Calculated properties

r2SCAN meta-GGA gives Sc4RhPd2In [#166] a reflectivity at 450 nm of 33 %, a reflectivity at 550 nm of 39 %, a reflectivity at 633 nm of 46 % and a reflectivity at 650 nm of 48 %.